Task: estimate the r²SCAN result for Mg1 Pt1 Rh1 Y1 in F-43m, No. 216 (remark: elastically unstable).
Answer: density 9.49 g/cm^3

Q: What does r²SCAN+U give for Cu1 F6 Mg1 Ni1 in P42nm, No. 102?
A: The density is 4.36 g/cm^3.

Q: What does r²SCAN give for Cr1 V4 in R-3m, No. 166?
A: The density is 6.57 g/cm^3.

Task: estimate the r²SCAN result for In2 Sn1 in C2/m, No. 12.
Answer: density 7.05 g/cm^3

Q: What does r²SCAN give for B4 H16 K1 Y1 in Cmcm, No. 63?
A: The density is 1.24 g/cm^3.

Q: What does r²SCAN+rVV10 give for Bi1 F1 S2 Sr1 in P4/nmm, No. 129?
A: The density is 5.58 g/cm^3.

Task: estimate the r²SCAN+U result for Bi1 Mn1 O4 in P2/c, No. 13.
Answer: density 7.10 g/cm^3

Task: estimate the r²SCAN+rVV10 result for Bi5 Cd2 In1 in Cm, No. 8.
Answer: density 9.72 g/cm^3

Q: What does r²SCAN give for CaTiF6 in Fm-3m?
A: The density is 2.40 g/cm^3.

Task: estimate the r²SCAN result for Ga1 In4 Sr2 Zn3 in P-4m2, No. 115.
Answer: density 6.23 g/cm^3

Q: What does r²SCAN give for Ge3 La1 Sr1 in Cmcm, No. 63?
A: The density is 5.69 g/cm^3.

Q: What does r²SCAN+rVV10 give for As2Se2S in R3m?
A: The density is 5.10 g/cm^3.

Task: estimate the r²SCAN+rVV10 result for F8 Si1 Sn2 in C2/m, No. 12.
Answer: density 4.18 g/cm^3

Q: What does r²SCAN give for Mn1 Nb2 V3 in R-3m, No. 166?
A: The density is 7.45 g/cm^3.

Task: estimate the r²SCAN result for Ba5 In4 Sr4 in I4/m, No. 87.
Answer: density 4.39 g/cm^3

Q: What does r²SCAN give for SrAu3Ga in I4mm?
A: The density is 11.2 g/cm^3.

Task: estimate the r²SCAN result for Y2FeIn3 in P63/mmc.
Answer: density 6.95 g/cm^3

Task: estimate the r²SCAN result for S4 Si1 Yb2 in P21/m, No. 11.
Answer: density 5.52 g/cm^3

Q: What does r²SCAN give for Au1 Ga8 Zn2 in C2/m, No. 12?
A: The density is 7.20 g/cm^3.

Task: estimate the r²SCAN+rVV10 result for antifluorite K2ReCl6 in Fm-3m.
Answer: density 3.44 g/cm^3
Experimentally, K2ReCl6 (Fm-3m) has a density of 3.34 g/cm³.

Task: estimate the r²SCAN result for La1 Pd2 Y2 in P4/mbm, No. 127 (remark: elastically unstable).
Answer: density 7.04 g/cm^3

Task: estimate the r²SCAN result for Ba2LaBiO6 in R-3.
Answer: density 7.00 g/cm^3

Task: estimate the r²SCAN result for BaPd2Si in Pnma.
Answer: density 6.76 g/cm^3

Task: estimate the r²SCAN result for Hf2PdZn2 in P4/mbm (remark: elastically unstable).
Answer: density 11.5 g/cm^3